DFT results

We ran detailed balance with unit sticking on optB88-vdW//rev-vdW-DF2 on CO on the Ru/Si-terminated CsCl-type RuSi(110) surface (remark: the same calculation in rev-vdW-DF2 missed its lab check on binding energies) and found that its log10 k_des(200 °C) in s⁻¹ is -1.7, its log10 k_des(300 °C) in s⁻¹ is 1.3 and its log10 k_des(400 °C) in s⁻¹ is 3.4.
We ran HSE06 + transition-state theory with r2SCAN prefactors on hydrogen interstitial (H_i) in a-In-Ga-Zn-O with In:Ga:Zn = 2:1:3 (162-atom supercell, sample 7) (remark: a learned potential made the glass; the activation energy is too high, to judge by measurements) and found that its log10 of the defect diffusion coefficient in cm²/s at 100 °C, with the Fermi level at the CBM and trapping at charge -1 is -18.1, its log10 of the defect diffusion coefficient in cm²/s at 200 °C, with the Fermi level at the CBM and trapping at charge -1 is -14.6, its log10 of the defect diffusion coefficient in cm²/s at 300 °C, with the Fermi level at the CBM and trapping at charge -1 is -12.3 and its log10 of the defect diffusion coefficient in cm²/s at 400 °C, with the Fermi level at the CBM and trapping at charge -1 is -10.7.
We ran RPBE on CuAuSn [I4/mmm] (remark: not checked against measurements) and found that its spin-summed Fermi surface area is 27.8 Å⁻², its average Fermi velocity is 10.9 ×10⁵ m/s and its N(EF) is 0.324 states/(eV atom).
We ran harmonic transition-state theory on rev-vdW-DF2 on the reaction Co(Me-amd)* → Co(CH3NC(CH3)NCH2)* + H* on Co(0001) (Me-amd: N,N'-dimethylacetamidinate) (remark: this method missed its lab check on barriers) and found that its log10(k1/s⁻¹), forward step, T = 200 °C is 8.6, its log10(k1/s⁻¹), forward step, T = 300 °C is 9.4, its log10(k1/s⁻¹), forward step, T = 400 °C is 10.0 and its log10(k_rev/s⁻¹) at 300 °C, per site at unit coverages is 4.4.
We ran r2SCAN with HSE06 band edges on Sn on Hf's site in HfO2 [Pca21] (remark: the host's gap may be too narrow; the carriers probably lie mostly on the host's atoms) and found that its E(0/2-) - E_VBM is 4.39 eV and its E_CBM - E(0/2-) is 1.69 eV.
When the etch step (*O)3Zr(OH) + HF(g) + H2O(g) → (*O)3ZrF + H2O(g) + H2O(g) (HF replacing OH, with H2O as the proton's relay; Zr in place of the reacting Si atom) on (101)-oriented α-cristobalite SiO2 with 4.9 single surface silanol groups per square nanometer (1.63 nm² supercell) is calculated with rev-vdW-DF2//r2SCAN+rVV10 (remark: not checked against measurements), the ΣE(isolated products) − ΣE(isolated reactants) is -0.50 eV, the energy of the adsorbed products relative to the separated reactants is -1.56 eV and the E(both gaseous products desorbed) − E(both adsorbed) is 1.06 eV.
We ran HSE06 + transition-state theory with a kT/h prefactor on a regular In-O bond near the interface of amorphous Al2O3 on bixbyite In2O3(001) (0.3 Å into the amorphous Al2O3 from interface 1, total charge 0, reaction: In-O + H2 → In-H + H-O) (remark: one path at one site in one model; the bonds that change differ from those named; the products have a lower arrangement; not checked against measurements) and found that its log10(k_reverse [s⁻¹]) at 125 °C, incl. ZPE is 4.6 and its log10(k_reverse [s⁻¹]) at 400 °C, incl. ZPE is 8.3.
When oxygen vacancy in TiN(001)/a-ZrO2/TiN(001) stack with 5.2 extra O atoms per nm² (interface 1, a-ZrO2 side, 4.1 Å from the electrode's surface plane, site bonded to 3 Zr, 8.6×10¹³ /cm²) is calculated with DFT-HSE06 (remark: one site in one model; only metastable here; includes a wider rearrangement of the stack; only its sign was checked against measurements), the shift of the metal/oxide barrier for electrons (positive toward higher effective work function) is -0.18 eV.
We ran DFT-r2SCAN on Pt [#225] (under (001)[110] shear, all other stress components relaxed) (remark: a lower, probably false magnetic state was set aside; past the first instability in r2SCAN) and found that its minimum Pt–Pt distance at maximum stress among atoms that are neighbors in the unstrained crystal is 2.71 Å and its maximum Pt-Pt distance at maximum stress among pairs that are neighbors at zero strain is 2.98 Å.
We ran DFT-r2SCAN on Sn on Ge's site in zinc-blende GeSi [F-43m] (ordered model, neutral) and found that its Sn displacement from the ideal lattice site is 0.00 Å.
We ran DFT-r2SCAN on a Si dangling bond (backed by two O and one Si) near the interface of SiO2 on Si0.75Ge0.25(110) strained to Si (1.4 Å into the amorphous SiO2 from interface 1, total charge -1, reaction: Si-H + H in a bond of the channel → bare Si + H2) (remark: one path at one site in one model; the bonds that change differ from those named; the products have a lower arrangement; the same calculation in HSE06 missed its lab check) and found that its energy of the final state relative to the neutral dangling bond alone, H2 in the gas and an electron at the conduction edge of Si0.75Ge0.25 is 0.91 eV.
We ran ωB97M-V//ωB97X-D3(BJ) on the gas-phase ion-pair formation e⁻ + Bi(SH) → Bi⁺ + SH⁻ + e⁻ (remark: not checked against measurements; an atom's spin-orbit lowering may be too small) and found that its thermochemical threshold at 0 K is 7.25 eV.
When the gas-phase oxidative addition Ir(Me-amd)(CO)2 + HCl → IrH(Me-amd)Cl(CO)2 (Me-amd: N,N'-dimethylacetamidinate) is calculated with transition-state theory with Eckart tunneling on PW6B95-D3(BJ)//ωB97X-D3(BJ) (remark: the same calculation in ωB97M-V missed its lab check on rates; may be far slower at low pressure), the log₁₀[k∞(100 °C)/(cm³ molec⁻¹ s⁻¹)] is -21.6, the log₁₀[k∞(200 °C)/(cm³ molec⁻¹ s⁻¹)] is -20.0, the log₁₀[k∞(300 °C)/(cm³ molec⁻¹ s⁻¹)] is -18.8 and the log₁₀[k∞(400 °C)/(cm³ molec⁻¹ s⁻¹)] is -18.0.
When the O⁻ + SOBr⁺ ion-pair channel of gas-phase SO2Br under electron impact is calculated with r2SCAN-D4//ωB97X-D3(BJ) (remark: not checked against measurements), the thermochemical threshold at 0 K is 11.86 eV.
We ran ωB97X-D3(BJ) on gaseous SiCl3(NiPr2) (name: trichloro(diisopropylamino)silane) and found that its ZPE is 5.536 eV.
We ran DFT-r2SCAN on an O atom (bonded to 2 In and 1 Ga; 3.68 Å from the defect) at an O vacancy (charge 0; the missing O was bonded to 2 In, 1 Ga and 1 Zn; nearest metals Ga at 1.7 Å, Zn at 1.7 Å, In at 2.5 Å, In at 3.0 Å and Ga at 3.5 Å) in amorphous 5:1:3 indium-gallium-zinc oxide (remark: such values missed their lab check; a learned potential made the glass) and found that its oxygen-17 quadrupolar coupling C_Q is 4.89 MHz and its ηQ is 0.46.